Computed values

formula; case; theory; remark; mean nearest-neighbour distance of thallium [Å]; Tl displacement from the substitutional site [Å]; average distance from the original host atom to its nearest neighbors before substitution [Å]
heavily Tl-doped Si3Ge (P-4m2) with 3.12% substitution on the Ge sublattice (3.8×10²⁰ cm⁻³); atomically ordered alloy, regular array of charge-neutral dopants, local symmetry -42m, undoped lattice constants from r2SCAN; r2SCAN; not checked against measurements; 2.532; 0.00; 2.396